Q: What does PBEsol, Reuss's bound at 300 K give for tricalcium borate (space group R-3c, rhombohedral)?
A: The Reuss bulk modulus at 300 K by PBEsol is 75.9 GPa.